ZrTaZn₄ in F4̄3m, #216 / HSE / electronic DOS in a window of about ±0.2 eV centered on the Fermi energy: 0.671 states/eV per atom
Sc₃Pd₂Ni in P4/mmm, #123 / optB88-vdW / electronic DOS in a window of about ±0.2 eV centered on the Fermi energy: 0.643 states/eV per atom
YTiS in P4/nmm, #129 / rSCAN / electronic DOS in a window of about ±0.2 eV centered on the Fermi energy: 0.437 states/eV per atom / spin polarization near E_F: -19.58 % / largest local spin magnetic moment μ_spin: 0.752 μB
D022 VNi₃, +3.38% shear strain between [100] and [001] / r²SCAN+rVV10 / electronic DOS in a window of about ±0.2 eV centered on the Fermi energy: 0.609 states/eV per atom / average v_F: 2.930 10⁵ m/s / energy relative to the unstrained structure: 6.020 meV atom⁻¹ / shear component of the stress tensor: 5.293 GPa
AuSnAs in P3m1, #156 / HSE / electronic DOS in a window of about ±0.2 eV centered on the Fermi energy: 0.418 states/eV per atom
Hf3Mo2Pd in P4/mmm / GGA-PBEsol / electronic DOS in a window of about ±0.2 eV centered on the Fermi energy: 0.922 states/eV per atom / VRH shear modulus G: 59.92 GPa / E_VRH: 161.0 GPa / elastic constant C11: 253.9 GPa / elastic constant C12: 140.8 GPa / elastic constant C13: 122.2 GPa
VRu₂ in Immm, #71 / r²SCAN / electronic DOS in a window of about ±0.2 eV centered on the Fermi energy: 1.292 states/eV per atom / average v_F: 3.426 10⁵ m/s
Nb4C2PS in P-6m2 / HSE / electronic DOS in a window of about ±0.2 eV centered on the Fermi energy: 0.314 states/eV per atom
Hf₃TaN₄ in P4/mmm, #123 / HSE / electronic DOS in a window of about ±0.2 eV centered on the Fermi energy: 0.261 states/eV per atom
Nb₄B₂SnSb in P6̄m2, #187, on the lattice of Nb4B2SnAs / GGA-PBEsol / electronic DOS in a window of about ±0.2 eV centered on the Fermi energy: 0.302 states/eV per atom
LaZn₂GaAl in Imm2, #44 / AM05 / electronic DOS in a window of about ±0.2 eV centered on the Fermi energy: 0.287 states/eV per atom
1T-PdTe₂ / HSE / electronic DOS in a window of about ±0.2 eV centered on the Fermi energy: 0.390 states/eV per atom / average v_F: 7.155 10⁵ m/s